{"formula": "monoclinic Na4O6SnTi", "sg": "C2, monoclinic", "xc": "MACE-MPA-0 (machine-learned potential)", "volume [Å³ per atom]": 12.1}
{"formula": "hexagonal Cl3CsNi", "sg": "P6_3/mmc, hexagonal", "case": "neutral Cs vacancy (V_Cs), supercell of 30 atoms", "xc": "DFT-PBEsol", "total magnetization of the cell [Bohr magnetons]": 11, "maximum site-projected spin moment [Bohr magnetons]": 1.278}
{"formula": "monoclinic C2HfN6Zr7", "sg": "Pm, monoclinic", "xc": "PET-OMAD-S (machine-learned potential)", "volume [Å³ per atom]": 12.0}
{"formula": "tetragonal Au2KNa5O2", "sg": "I4/mmm, tetragonal", "xc": "DFT-PBEsol", "remark": "doubtful: the cell and its end members may not have kept one structure", "energy relative to the composition-weighted average of K3AuO and Na3AuO in their Pm-3m forms [meV per atom]": 14.11}
{"formula": "MgSi2", "sg": "R-3m", "xc": "PET-OMat-S (machine-learned potential)", "volume [Å³ per atom]": 19.4}
{"formula": "hexagonal CLiNS", "sg": "P6_3mc, hexagonal", "case": "substitutional O on the N site (O_N), 12.5% O doping", "xc": "DFT-PBEsol", "lattice parameter a [Å]": 4.152, "unit cell dimension c [Å]": 10.79, "average distance from the dopant site to its nearest neighbor [Å]": 1.210, "change in cell volume per atom [%]": -0.717}
{"formula": "rhombohedral GeSi3", "sg": "R-3m, rhombohedral", "xc": "DFT-PBE", "lattice parameter a [Å]": 3.913, "unit cell dimension c [Å]": 38.27}
{"formula": "tetragonal MoTe8Zr", "sg": "P422, tetragonal", "xc": "PET-OMAD-S (machine-learned potential)", "volume [Å³ per atom]": 29.0}
{"formula": "orthorhombic GeSi2Sn", "sg": "Pmm2, orthorhombic", "case": "neutral Ge antisite on the Sn site (Ge_Sn) (site 2 of 2), relative to the pure elements, supercell of 24 atoms", "xc": "PET-OMAD-S (machine-learned potential)", "E_f [eV]": -0.21}
{"formula": "orthorhombic FeHf4Sb2Sc2", "sg": "Amm2, orthorhombic", "xc": "MACE-MPA-0 (machine-learned potential)", "maximum phonon frequency at Γ (simulation cell) [cm-1]": 204.6, "energy relative to the composition-weighted average of Sc6FeSb2 and Hf6FeSb2 in their P-62m forms [meV per atom]": 79.01}
{"formula": "monoclinic HfSe4Sn", "sg": "C2/m, monoclinic", "case": "two-dimensional crystal, 1-layer slab", "xc": "vdW-DF-C09", "calculated minimum direct band gap [eV]": 1.094}
{"formula": "beta-N4Si3", "sg": "P6_3/m, hexagonal", "case": "(0001) face, 4.4 Å slab", "xc": "DFT-PBE", "⟨d_NN⟩ [Å]": 1.681, "geometric slab thickness excluding atomic radii [Å]": 3.626, "shortest interatomic distance [Å]": 1.623}
{"formula": "hexagonal N6Nb5Ta", "sg": "P-62m, hexagonal", "case": "(10-10) face, 13.3 Å slab", "xc": "RPBE", "work function [eV]": 3.47}
{"formula": "Sc2InN3", "sg": "C2/m", "case": "(100) surface, 14.2 Å film", "xc": "DFT (LDA)", "work function [eV]": 4.38}
{"formula": "NV", "case": "film, in (11-20) orientation,, thickness t ≈ 8 Å", "xc": "DFT-PBE", "remark": "doubtful", "work function [eV]": 4.11}
{"formula": "Ge5SiN8", "sg": "Pm", "case": "Al substituting for Ge (site 1 of 5), 1 in 10", "xc": "DFT-PBE", "remark": "doubtful: the moment doesn't fit the electron count, so bands are partly filled on this k-mesh", "total magnetization of the cell [Bohr magnetons]": 0.703, "maximum site-projected spin moment [Bohr magnetons]": 0.157}